Dy2Pd2Cd (space group P4/mbm) by PBEsol+SOC -> calculated band gap 0.00 eV
Ag3BiTe4 (space group Pmn21) by HSE06 hybrid DFT -> calculated band gap 0.00 eV
Au8AgZn6, (0001)-oriented film, thickness: approx. 11 Å, indexing: ordered cell, substitution: Ni for outermost Au by r2SCAN meta-GGA -> calculated band gap 0.00 eV
HfTiV2O8 (space group Cmmm) by HSE06 hybrid DFT (remark: doubtful) -> calculated band gap 2.01 eV
Zr2PdGa (space group P4/mmm), (110) face, 4.3 Å slab by HSE06 hybrid DFT -> calculated band gap 0.00 eV
Ag2CdSiTe4 (space group I-42m), (100) face, 9.4 Å slab by HSE06 hybrid DFT -> calculated band gap 1.08 eV
L12 TaIr3 (space group Pm-3m), (311) surface, 3.5 Å film by DFT (PBEsol) -> calculated band gap 0.00 eV
Fe4Co4PtNi (space group Amm2), (010) face, 3.6 Å slab by DFT (PBEsol) -> calculated band gap 0.00 eV
Sc3Se2S (space group Immm), (001) face, 11.4 Å slab by HISS -> calculated band gap 0.00 eV
AuAg (space group Imma), (001) face, 10.1 Å slab by r2SCAN meta-GGA -> calculated band gap 0.00 eV
YFeO3 orthoferrite, (100) face, 5.5 Å slab by HSE06 hybrid DFT (remark: doubtful: the run may have ended in a false, metastable or unconverged electronic or spin state) -> calculated band gap 1.70 eV [expt.: YFeO3 (Pnma): band gap 2.6 eV (n-type electrode)]
MgS (space group P42/mnm) by DD-r²SCANH -> calculated band gap 5.55 eV